clean Mo(110), reaction Hf(NMe2)4 → Hf(NMe2)3* + NMe2* (Hf(NMe2)4 = tetrakis(dimethylamido)hafnium), 1.12 nm² of surface per supercell
functional: r²SCAN+rVV10
d$_{TS}$(Hf–N) of the bond cleaved in the reaction: 2.89 Å
lower bound on ν$_{imag}$ of the transition state: 40 1/cm

InP in #216, slip by 1/2[1-10] on (111), shuffle plane, 3% tension along the slip-plane normal, work done against that constant stress included
functional: LDA on r²SCAN geometries
remark: not checked against measurements
unstable SFE with out-of-plane relaxation only: 951 mJ/m²

gaseous CF3⁻, singlet, anion of: trifluoromethyl radical
functional: ωB97X-D3(BJ)
zero-point energy: 0.254 eV

transition state for conversion of SiH(CH$_{3}$)$_{3}$ and HI into SiI(CH$_{3}$)$_{3}$ and H$_{2}$ by homogeneous vapor-phase protonolysis, reaction path with spin multiplicity 1
functional: ωB97X-D3(BJ)
r_Si–H (breaking bond): 1.81 Å
breaking-bond Si-H MBO: 0.30
r_H–I (breaking bond): 2.22 Å
breaking-bond H-I MBO: 0.18
bond-forming Si···I distance: 3.05 Å
Mayer bond order of the forming Si-I bond: 0.45

SiH$_{2}$Cl$_{2}$ on Si-terminated C54 TiSi$_{2}$(111) with preadsorbed N(CH$_{3}$)$_{2}$ (3.7 nm⁻²), slab area 1.36 × 10⁻¹⁴ cm² per cell
functional: r²SCAN+rVV10//rev-vdW-DF2
remark: the same calculation in rev-vdW-DF2 missed its lab check on clean surfaces; an adsorbed state may be short-lived; it may split as it lands
E$_{ad}$ (negative = bound): -0.36 eV

hydroxylated monoclinic HfO$_{2}$($\bar{1}$11) slab carrying 2.3 bridging and 2.3 terminal OH groups per square nanometer, band of the bend of OH bonded to Hf (one mode per cell) at the reacting site before the step O-H* + SiMe2(NMe2)2 → O-SiMe2(NMe2)* + HNMe2, computational cell 1.3 nm² in area
functional: r²SCAN+rVV10
remark: not checked against measurements
infrared intensity per cell for polarization perpendicular to the surface: 26 km/mol

Pca2_1 Hf$_{0.5}$Zr$_{0.5}$O$_{2}$ (010) slab in vacuum (6 cation layers), [001] polar axis, layer-by-layer Hf/Zr ordering, peroxide-type O adsorption on both faces (1 added O per face per 27 Å²)
functional: r²SCAN+rVV10
remark: not checked against measurements
d_1,2 (cation layers numbered from the higher-E$_{vac}$ surface): 2.553 Å
d_2,3 (cation layers numbered from the higher-E$_{vac}$ surface): 2.683 Å
d_3,4 (cation layers numbered from the higher-E$_{vac}$ surface): 2.352 Å
d_4,5 (cation layers numbered from the higher-E$_{vac}$ surface): 2.684 Å
d_5,6 (cation layers numbered from the higher-E$_{vac}$ surface): 2.553 Å

fluorine–osmium neutral-atom pair in isolation, b = 0 trajectory on the lowest electronic state found, as a function of relative translational energy
functional: scalar-relativistic MP2
remark: not checked against measurements; lacks spin-orbit coupling, which matters here
turning-point distance for a collision energy of 1 eV: 1.424 Å
turning-point distance for a collision energy of 3 eV: 1.378 Å
turning-point distance for a collision energy of 10 eV: 1.268 Å
turning-point distance for a collision energy of 30 eV: 1.110 Å
turning-point distance for a collision energy of 100 eV: 0.895 Å

β-Si$_{3}$N$_{4}$(0001) with NH$_{2}$ and NH coverages of 6.0 and 6.0 nm⁻², band of the N-H stretch of hydrogen-bonded NH bonded to two Si (the lower in wavenumber of 2 such; one mode per cell) at the reacting site after the step N-H* + SiH2I2 → N-SiH2I* + HI, computational cell 1.5 nm² in area
functional: DFT-PBEsol
remark: such values missed their lab check in r2SCAN+rVV10; the product may have lower forms
wave number (harmonic): 2975 1/cm

MnP-type NiSi
functional: r²SCAN + Boltzmann transport
remark: this method missed its lab check
ρ$_{ph}$ along the a axis at 295 K: 8.66 uOhm cm
phonon-limited electrical resistivity along b at 295 K: 9.53 uOhm cm
c-axis phonon-limited resistivity at 295 K: 9.22 uOhm cm
direction-averaged phonon-limited resistivity at 295 K: 9.12 uOhm cm

gaseous OsI2⁺, sextet, cation of: osmium diiodide
functional: ωB97X-D3(BJ)
zero-point energy: 0.034 eV

dissociation of adsorbed TiI3 into adsorbed TiI2 and an adsorbed I atom on Al-terminated γ-TiAl(110)
functional: RPBE//rev-vdW-DF2
remark: may include the slab's own magnetism
E$_{a}$ from the adsorbed reactant: 0.13 eV

gas-phase dissociation ZrCl3(OSiMe3) → ZrCl3 + OSiMe3
functional: ωB97M-V//ωB97X-D3(BJ)
remark: not checked against measurements
bond dissociation energy at 0 K: 5.76 eV

missing O atom with N added, near the boundary of amorphous SiO$_{2}$ on amorphous InGaZnO$_{4}$ (model 2), depth in a-SiO$_{2}$ = 1.8 Å, relative to interface 2
functional: TASK
remark: one site in one model; the same calculation in HSE06 missed its lab check
+2/+1 trap level above the valence band edge of amorphous InGaZnO$_{4}$: 0.29 eV
+1/0 trap level above the valence band edge of amorphous InGaZnO$_{4}$: 0.62 eV
0/-1 trap level above the valence band edge of amorphous InGaZnO$_{4}$: 0.92 eV

rutile TiO$_{2}$/GeO$_{2}$ (110) superlattice, 3 and 1 cation planes in turn, stress-free, space group Pmmm, the ideal rutile cell's axes a ≤ b
functional: DFT (LDA)
remark: not checked against measurements
a-axis length: 4.519 Å
cell parameter along the b axis: 4.519 Å
cell length c: 2.902 Å
formula-unit volume: 29.62 Å³

amorphous Al$_{2}$O$_{3}$ capacitor with TiN(001) electrodes and 5.2 excess O atoms per nm², Al atom (bonded to 4 O at 1.78 to 1.80 Å; 3.2 Å into the amorphous Al2O3 from the electrode's outer plane) in a stack
functional: DFT (r2SCAN)
remark: one small model of the interface; the stack has a lower, rebuilt form
q$_{Bader}$(Al) in the ground state: 2.58 e
number of screening electrons drawn onto the core-hole atom in states within roughly 1 eV of the Fermi energy: 0.00